PBEsol on HSE06 geometries run on (001)Si/HfO2 structure, Si dangling bond (backed by three Si) (charge 0; spin moment 1 μB; 0.7 Å into the Si from the interface; nearest its centre are Si at 0.0 Å, Si at 2.3 Å and Si at 2.3 Å) in a stack (remark: atoms' shifts narrowly missed their lab check; one small model of the interface) finished: initial-state Si 2p binding energy shift due to the defect, for a single atom 0.0 Å from the defect centre = -0.02 eV, initial-state Si 2p core-level shift (CLS) in binding energy due to the defect for a single atom at 2.3 Å from its centre (lower in value of 2 inequivalent sites there) = 0.01 eV, initial-state Si 2p core-level shift (CLS) in binding energy due to the defect for a single atom at 2.3 Å from its centre (higher in value of 2 inequivalent sites there) = 0.12 eV, initial-state Si 2p binding energy shift due to the defect, for a single atom 2.4 Å from the defect centre = 0.00 eV, initial-state O 1s binding energy shift due to the defect, for a single atom 3.2 Å from the defect centre = -0.04 eV, initial-state Si 2p binding energy shift due to the defect, for a single atom 3.4 Å from the defect centre = 0.10 eV
PBEsol on HSE06 geometries run on (001)Si/SiO2 structure, C on Si's site with added H (charge -1; 3.8 Å into the Si from the interface; nearest its centre are C at 0.6 Å, H at 0.6 Å and Si at 2.1 Å) in a stack (remark: atoms' shifts narrowly missed their lab check; one small model of the interface) finished: defect-induced initial-state Si 2p binding-energy shift averaged over 2 atoms 3.7 Å from the defect center (higher-valued of 2 site types at that distance) = -0.18 eV, initial-state Si 2p binding energy shift due to the defect, for a single atom 3.8 Å from the defect centre = -0.61 eV, initial-state O 1s binding energy shift due to the defect, for a single atom 3.9 Å from the defect centre = -0.61 eV, defect-induced Si 2p XPS binding energy shift in the initial-state approximation, averaged over the 3 atoms forming the lower-valued of 2 sets located 3.9 Å from the center of the defect = -0.36 eV, initial-state Si 2p core-level shift (CLS) in binding energy due to the defect for a single atom at 3.9 Å from its centre (higher in value of 2 inequivalent sites there) = -0.32 eV, initial-state Si 2p binding energy shift due to the defect, for a single atom 4.0 Å from the defect centre = -0.52 eV
PBEsol on HSE06 geometries run on HfO2/SiO2/Si(001) stack (model 2), Si dangling bond (backed by two Si and one O) with added F (charge 0; at the Si/SiO2 interface at the channel's lower face; nearest its centre are Si at 0.8 Å, F at 0.8 Å and O at 2.0 Å) in a stack (remark: atoms' shifts narrowly missed their lab check; one small model of the interface) finished: initial-state Si 2p binding energy shift due to the defect, for a single atom 0.8 Å from the defect centre = 0.61 eV, initial-state O 1s binding energy shift due to the defect, for a single atom 2.0 Å from the defect centre = 0.11 eV, initial-state contribution to the defect-induced Si 2p binding-energy shift ΔEB, averaged over 2 atoms at a distance of 2.7 Å from the defect center = -0.01 eV, initial-state Si 2p binding energy shift due to the defect, for a single atom 3.7 Å from the defect centre = 0.06 eV, initial-state O 1s binding energy shift due to the defect, for a single atom 3.7 Å from the defect centre = 0.00 eV, initial-state contribution to the defect-induced O 1s binding-energy shift ΔEB, averaged over 2 atoms at a distance of 3.8 Å from the defect center = -0.01 eV
PBEsol on HSE06 geometries run on HfO2/SiO2 on Si0.75Ge0.25(001) pseudomorphically strained to Si, Si dangling bond (backed by one Ge, one O and one Si) with Sb in place of the Si (charge 0; 0.3 Å into the Si0.75Ge0.25 from the Si0.75Ge0.25/SiO2 interface at the channel's upper face; nearest its centre are Sb at 0.0 Å, O at 2.0 Å and Si at 2.6 Å) in a stack (remark: atoms' shifts narrowly missed their lab check; one small model of the interface; the alloy is an ordered stand-in) finished: initial-state Si 2p core-level shift (CLS) in binding energy due to the defect for a single atom at 3.5 Å from its centre (higher in value of 2 inequivalent sites there) = 0.05 eV, initial-state O 1s binding energy shift due to the defect, for a single atom 3.6 Å from the defect centre = 0.05 eV, defect-induced Si 2p XPS binding energy shift in the initial-state approximation, averaged over the 2 atoms forming the lower-valued of 2 sets located 3.8 Å from the center of the defect = -0.01 eV, initial-state Si 2p core-level shift (CLS) in binding energy due to the defect for a single atom at 3.8 Å from its centre (higher in value of 2 inequivalent sites there) = 0.06 eV, initial-state O 1s binding energy shift due to the defect, for a single atom 3.8 Å from the defect centre = 0.03 eV, initial-state Si 2p binding energy shift due to the defect, for a single atom 3.9 Å from the defect centre = 0.00 eV
PBEsol on HSE06 geometries run on Si3N4 on polar-face Al0.25Ga0.75N, interstitial H (charge -1; 5.4 Å into the amorphous Si3N4 from the interface at the N face (000-1) of Al0.25Ga0.75N; nearest its centre are H at 0.0 Å, Si at 1.4 Å and H at 1.7 Å) in a stack (remark: atoms' shifts narrowly missed their lab check; one small model of the interface; includes a wider rearrangement of the stack) finished: initial-state Si 2p binding energy shift due to the defect, for a single atom 2.5 Å from the defect centre = -0.39 eV, initial-state N 1s binding energy shift due to the defect, for a single atom 2.6 Å from the defect centre = -0.25 eV, initial-state Si 2p binding energy shift due to the defect, for a single atom 2.7 Å from the defect centre = -0.51 eV, initial-state Si 2p binding energy shift due to the defect, for a single atom 2.8 Å from the defect centre = -0.22 eV, initial-state N 1s core-level shift (CLS) in binding energy due to the defect for a single atom at 3.0 Å from its centre (lower in value of 2 inequivalent sites there) = -0.18 eV, initial-state N 1s core-level shift (CLS) in binding energy due to the defect for a single atom at 3.0 Å from its centre (higher in value of 2 inequivalent sites there) = 1.33 eV
PBEsol on HSE06 geometries run on SiO2/4H-SiC structure with polar interfaces, C vacancy (charge -2; 1.3 Å into the 4H-SiC from the interface at the Si face (0001) of 4H-SiC; nearest its centre are Si at 1.1 Å, Si at 1.9 Å and Si at 1.9 Å) in a stack (remark: atoms' shifts narrowly missed their lab check; one small model of the interface) finished: initial-state Si 2p binding energy shift due to the defect, for a single atom 3.6 Å from the defect centre = -0.71 eV
PBEsol on HSE06 geometries run on Si0.75Ge0.25(001)/SiO2 heterostructure with the Si0.75Ge0.25 epitaxially strained to Si, Si dangling bond (backed by two Si and one Ge, a model of the Pb1 centre) with added OH (charge 0; 0.2 Å into the amorphous SiO2 from the interface; nearest its centre are O at 0.5 Å, H at 1.0 Å and Si at 1.3 Å) in a stack (remark: atoms' shifts narrowly missed their lab check; one small model of the interface; the alloy is an ordered stand-in) finished: initial-state Si 2p binding energy shift due to the defect, for a single atom 4.7 Å from the defect centre = 0.03 eV